| formula | symmetry | case | functional | atomic volume [Å³/atom] |
|---|---|---|---|---|
| monoclinic Ga3In2Bi3Sb2 | C2 | - | HSE06 | 33 |
| tetragonal Mo2RuAg | P4mm | - | PBEsol | 15 |
| orthorhombic HfSnS2Se2 | Imm2 | - | r2SCAN | 25 |
| Mn3ReGa4Si4 | I4mm | - | HISS | 12 |
| Ga2BP3 | Cmc21 | +1.5% uniaxial strain along [010] | r2SCAN | 17 |
| tetragonal VTaO4 | I41md | - | HSE06 | 11 |
| tetragonal ZnTlInSnP4 | I-4 | - | r2SCAN+rVV10 | 24 |
| cubic AgBC4N4 | P-43m | - | LDA | 18 |
| monoclinic CsGeFBr2 | P21/m | - | PBEsol | 29 |
| tetragonal Be2ZnHgS4 | P-42m | - | HSE06 | 18 |
| cubic Mn4Rh4BiSb3 | P-43m | - | PBEsol | 18 |
| tetragonal Mg3Sc4Rh | P4/mmm | - | r2SCAN | 22 |